Simulation summary

MS1 predicts that TiTa5Ge3 [R3] has a volume of 17.5 Å³/atom.
DFT-PBEsol predicts that CaSO [Imm2] has a volume of 17.7 Å³/atom.
DFT-HSE06 predicts that cesium tribromide [Pnma] has a volume of 42.6 Å³/atom.
PET-OMat-S (machine-learned potential) predicts that Ni₃In [I4/mmm] has a volume of 13.0 Å³/atom.